| Formula | Space group | Functional | Calculated energy gap [eV] | measured |
|---|---|---|---|---|
| YSc3Ge2C | I4mm, No. 107 | r2SCAN | 0.0 | - |
| zincblende ZnSe | F-43m, No. 216 | HSE06 | 2.3 | band gap 2.8 eV (bulk) |